formula, space group, theory, Reuss-averaged bulk modulus at 300 K (PBEsol) [GPa]
Ti5Cu8Ga3, Pm-3m, "PBEsol, Reuss's bound at 300 K", 140.5